DFT results

At the r2SCAN+rVV10 level, orthorhombic SrAu2Bi4 (Cmmm) shows an Au NQCC (absolute value) of 190 MHz and a highest Au NQR frequency of 95.2 MHz.
At the DFT-r2SCAN level, hexagonal Y3Pt2AuIn3 (P-62m) shows an Au NQCC (absolute value) of 202 MHz and a highest Au NQR frequency of 101 MHz.
At the DFT-r2SCAN level, tetragonal CaIr4Ge6 (I-42m) shows an Ir NQCC (absolute value) of 191 MHz and a highest Ir NQR frequency of 95.8 MHz.
According to r2SCAN+rVV10, C14H18Cl2HgN2 (P-4b2) has a Hg NQCC (absolute value) of 270 MHz and a highest Hg NQR frequency of 135 MHz.
According to DFT-r2SCAN, triclinic V2Ni5Ir2 (P-1) has an Ir NQCC (absolute value) of 153 MHz and a highest Ir NQR frequency of 88.4 MHz.
At the DFT-r2SCAN level, monoclinic La4MnZn (C2/m) shows a Zn NQCC (absolute value) of 5.77 MHz and a highest Zn NQR frequency of 1.69 MHz.
At the r2SCAN+rVV10 level, RbHgInI2 (C2/m) shows a Hg NQCC (absolute value) of 51.3 MHz and a highest Hg NQR frequency of 25.7 MHz.
According to DFT-r2SCAN, K2Hg2TeO6 (C2/m) has a Hg NQCC (absolute value) of 285 MHz and a highest Hg NQR frequency of 146 MHz.
At the DFT-r2SCAN level, tetragonal LaMg8Ir4 (I4/mmm) shows an Ir NQCC (absolute value) of 817 MHz and a highest Ir NQR frequency of 409 MHz.
According to DFT-r2SCAN, tetragonal Ba2Ag3AuGa4 (P-4m2) has an Au NQCC (absolute value) of 184 MHz and a highest Au NQR frequency of 92.0 MHz.
At the DFT-r2SCAN level, tetragonal KHgF4 (I4/mcm) shows a Hg NQCC (absolute value) of 239 MHz and a highest Hg NQR frequency of 122 MHz.
According to r2SCAN+U+rVV10, triclinic RbCu2HgCl6 (P-1) has a Hg NQCC (absolute value) of 536 MHz and a highest Hg NQR frequency of 268 MHz.
According to DFT-r2SCAN, V3NiIr2Ga2Al (Amm2) has an Ir NQCC (absolute value) of 37.9 MHz and a highest Ir NQR frequency of 20.2 MHz.
At the DFT-r2SCAN level, rhombohedral Ni2AuSn2Sb2 (R-3m) shows an Au NQCC (absolute value) of 216 MHz and a highest Au NQR frequency of 108 MHz.
According to DFT-r2SCAN, orthorhombic Sc3GaS (Pnma) has a S NQCC (absolute value) of 0.805 MHz and a highest S NQR frequency of 0.410 MHz.
According to r2SCAN+rVV10, triclinic KIrH2Cl8 (P-1) has an Ir NQCC (absolute value) of 486 MHz and a highest Ir NQR frequency of 266 MHz.